We ran r2SCAN+rVV10 on shortite Na2Ca2(CO3)3 and found that its ΔHf is -2.3 eV per atom.
We ran r2SCAN+U on hexagonal RaNiO3 in No. 194 and found that its ΔHf is -1.8 eV per atom.
We ran r²SCAN on BaPd5As2 in Immm and found that its ΔHf is -0.6 eV per atom.
When tetragonal AgCuHgSnSe4 in No. 82 is calculated with r2SCAN+rVV10, the ΔHf is -0.3 eV per atom.
We ran r²SCAN on hexagonal InTe in No. 194 and found that its ΔHf is -0.5 eV per atom. In the lab, InTe (I4/mcm) shows a formation enthalpy of -17.2 kcal/mol (298 K).
When hexagonal ScSnH in No. 187 is calculated with r²SCAN, the ΔHf is -0.6 eV per atom.
When orthorhombic HfMoN2 in No. 59 is calculated with r²SCAN, the ΔHf is -1.2 eV per atom.
When orthorhombic ordered TaTe0.5S1.5 in No. 44 is calculated with r²SCAN, the ΔHf is -1.0 eV per atom.
We ran r²SCAN on orthorhombic PrMnSi2 in No. 63 and found that its ΔHf is -0.6 eV per atom.
We ran r2SCAN+rVV10 on orthorhombic LiGeSbSe3 in No. 31 and found that its ΔHf is -0.5 eV per atom.
We ran r2SCAN+rVV10 on monoclinic V2P3O10 in No. 11 and found that its ΔHf is -2.5 eV per atom.
We ran r2SCAN+rVV10 on tetragonal CuCdIn4 in No. 124 and found that its ΔHf is 0.0 eV per atom.